Simulation summary

Ti2N in P42/mnm, Br migration by the interstitial mechanism, at the highest saddle for diffusion along [001], Br next to 6 Ti and 6 N
functional: r2SCAN
shortest Br-Ti interatomic distance: 2.30 Å
shortest Br-N interatomic distance: 2.65 Å
distance from Br to the nearest ideal Ti lattice site: 1.78 Å
Br hop length: 1.51 Å

excess Be atom dissolved in porous OSG (SiCOH) at two methyl groups per three Si, charge 0, mean over cells' lowest sites
functional: r2SCAN+rVV10 on r2SCAN geometries
remark: not checked against measurements; the glass is a bond-switching model
solution energy referenced to bulk Be: 0.46 eV
insertion energy relative to an isolated Be atom: -3.42 eV

gaseous Cu(Me-amd)2, name: bis(N,N'-dimethylacetamidinato)copper
functional: B2GP-PLYP-D3(BJ)//ωB97X-D3(BJ)
remark: not checked against measurements
vertical IE: 7.09 eV
vertical detachment energy of the rearranged negative ion: 3.03 eV

amorphous 1:3:2 indium-gallium-zinc oxide, Zn atom (bonded to 5 O; 3.36 Å from the defect) at an O vacancy with one H 3.8 Å away (charge -1; as H on metal; the missing O was bonded to 3 Ga; the metals nearest to the vacant site are Ga at 1.4 Å, In at 2.1 Å, Zn at 2.4 Å, Ga at 3.3 Å and Ga at 3.4 Å)
functional: r2SCAN
remark: such values missed their lab check; a learned potential made the glass; metals trap two of the electrons, and in HSE06 such forms are almost never as stable as charge +1
electric quadrupole interaction constant C_Q(⁶⁷Zn): -11.0 MHz
η (EFG): 0.84

reaction Ti(N(CH3)2)4* → Ti(N(CH3)2)3* + N(CH3)2* on Si-terminated C54-TiSi2(111) precovered with 3.9 N(CH3)2 per nm², 1.82 nm² cell
functional: optB88-vdW//rev-vdW-DF2
remark: the same calculation in rev-vdW-DF2 missed its lab check on clean surfaces' barriers; the search may have missed a lower arrangement of the layer; it binds differently on the clean surface
ΔE_TS relative to the clean surface (gas-phase reference for both): 3.14 eV

polar orthorhombic (Pca21) HfO2 with Al on 3.12% of the cation sites, Y on 3.12% of the cation sites and compensating vacancies on 1.56% of the O sites, stress-free, one quasi-random Hf30AlYO63 cell, single domain, axis 1 the long one and 3 along the polarization as counted from fluorite
functional: r2SCAN
remark: not checked against measurements
piezoelectric stress coefficient e33: -1.33 C/m²
piezoelectric stress coefficient e31: -1.98 C/m²
piezoelectric stress coefficient e32: -1.40 C/m²
piezoelectric stress coefficient e15: -0.30 C/m²
piezoelectric stress coefficient e24: 0.64 C/m²

bare Ni(111), ordered monolayer of the alkyne C12H5F17 (R-C≡CH → RCC* + ½ H2, R = 1H,1H,2H,2H-perfluorodecyl), 3.21 molecules per nm², 1 per cell
functional: optB88-vdW on rev-vdW-DF2 geometries
remark: this kind of calculation missed its lab check; such changes were mostly too negative; noisy by about 0.05 eV
change in work function after coating (Δφ): -0.06 eV

β-Si₃N₄(0001) with surface densities of 6.0 nm⁻² for NH₂ and 6.0 nm⁻² for NH, band of the scissor of NH2 bonded to Si (one mode per cell) at the reacting site before the step N-HfCl2(NH2)* + NH3 → N-HfCl(NH2)2* + HCl (earlier: HfCl4 binds at N-H and loses Cl as HCl, then NH3 replaces the grafted group's Cl with NH2, releasing HCl), 1.5 nm² cell
functional: rev-vdW-DF2
remark: not checked against measurements
IR band intensity per simulation cell (electric field along the surface normal): 21 km/mol